First-principles data

r2SCAN ΔSCF on r2SCAN+rVV10 geometries gives a C atom (bonded to H and 2 C) of intact adsorbed acetylacetone (enol) on a-Al2O3 with F coverage of 7.2 nm⁻² (coverage 0.90 × 10¹⁴ cm⁻²) (remark: its lab check passed, but had no case like this; one small patch, and a learned potential made the glass; the surface is metastable, as it has a lower form) a C 1s BE (vs. E_vac of the adsorbate-free surface, one-point calibration to experiment) of 291.15 eV.
scalar-relativistic r2SCAN gives an isolated system of one neutral helium atom and one neutral germanium atom (lowest-energy electronic solution found, interaction potential in units of the bare nucleus–nucleus Coulomb energy) (remark: not checked against measurements) a screening function Φ(R = 1.3 Å) of 0.00466, a screening function Φ(R = 1.4 Å) of 0.00333, a screening function Φ(R = 1.5 Å) of 0.00240, a screening function Φ(R = 1.6 Å) of 0.00174, a screening function Φ(R = 1.8 Å) of 0.000917 and a screening function Φ(R = 2 Å) of 0.000475.
LAK on r2SCAN geometries gives a Zn atom (bonded to 3 O; to 4 O without the defect; 1.75 Å from the defect) at an O vacancy (charge 0; the missing O was bonded to 3 In and 1 Zn; nearest metals Zn at 1.7 Å, In at 1.8 Å, In at 2.6 Å, In at 3.1 Å and In at 3.3 Å) in amorphous InGaZnO4 cooled from the melt at 3 K/ps (remark: such values missed their lab check; a learned potential made the glass) a QCC C_Q for Zn-67 of -20.1 MHz.
DFT (r2SCAN) gives the coincidence interface of Si-terminated NiSi2(111) with Si-terminated 3C-SiC(111) (commensurate 9:13 interface supercell, rotated 13.9°, SiC strained 2.9%/2.9%) (remark: this method missed its lab check; an idealized interface; its electronic or magnetic state is unsure) a W_ad of 2.63 J m⁻² and a W_sep, each face keeping its interfacial atoms of 2.63 J m⁻².
optB88-vdW//r2SCAN+rVV10 predicts that the reaction [C4H10O2Si]H* + RuO4 → [C4H10O2Si]ORuO2(OH)* at a full inhibitor layer of butyltrihydroxysilane (bound by Si(nBu)(OH)3 + H* → SiC4H11O2* + H2O; 2.8 per nm²), less one molecule per cell, on amorphous SiO2 with 4.1 OH/nm² (slab cell with a surface area of 1.45 nm²) (remark: not checked against measurements; one patch of a glass that a learned potential made; the slab has a lower form) has a reaction energy from the separated reactants to the adsorbed products of -1.33 eV.
transition-state theory on rev-vdW-DF2//r2SCAN+rVV10 predicts that the reaction Mo(NtBu)2(NMe2)2 → Mo(NtBu)2(NMe2)* + NMe2* (Mo(NtBu)2(NMe2)2 = bis(tert-butylimido)bis(dimethylamido)molybdenum) at a full inhibitor layer of trimethoxy(propyl)silane (bound by Si(nPr)(OMe)3 → SiC5H13O2* + CH2O* + ½ H2; 2.0 per nm²), less one molecule per cell, on clean tungsten (110) surface (1.48 nm² supercell, gas pressure 10 Pa) (remark: not checked against measurements; a higher saddle may lie on the way; an unconfirmed saddle; the reference layer relaxed to a lower form; with estimated vibrations) has an Arrhenius activation energy of the reaction from the adsorbed state at 250 °C of 0.48 eV, a log10 of the rate constant from the adsorbed state in s⁻¹ at 250 °C of 8.4, a lg(k_rev/s⁻¹), T = 250 °C of 8.9 and a log10 of forward reaction events per site per second at 250 °C, disregarding the reverse reaction of 2.8.
r2SCAN+rVV10 on rescaled rev-vdW-DF2 geometries gives Sn in place of one Rh atom in the top plane of the Rh(111) surface (remark: the same calculation in rev-vdW-DF2 missed its lab check on pure metals; the slab may have a lower magnetic state) an energy to substitute tin for rhodium, with solid α-tin and solid rhodium as reservoirs of -2.09 eV and a segregation energy relative to the equivalent site 4.3 Å below the surface (negative if this site is favored) of -1.55 eV.
rev-vdW-DF2 predicts that antiparallel bilayer PtSe2 halfway between the AbC AcB and AbC BaC stackings (biaxial strain of +4%, stacking sequence read from the bottom up, capital letters denote anions) (remark: not checked against measurements; sensitive to the choice of valence shells) has a ΔE vs. AbC AcB stacking of 35.33 meV per unit cell and a vertical distance between the nearest atomic planes of adjacent layers of 2.812 Å.